Calculated properties

Crystal & Symmetry & Functional & Remark & Hole mass (harmonic mean over directions) [m_e] \\
\hline
SrLaAlO4 & I4mm & DFT-r2SCAN & doubtful & 1.767 \\